Calculations on a Ti substitutional on Sc in Sc2C (space group P-3m1, no. 164) (1 out of 18) with r2SCAN+SOC yield a DOS near EF (about ±0.4 eV) of 0.772 states/eV per atom. With HSE12s, we obtain for the (010) Sr6SeTe5 surface (space group C2/m, no. 12) (thickness t = 20.8 Å) (remark: doubtful: it includes the strain energy of another functional's geometry) an E_surf of 0.59 J/m2.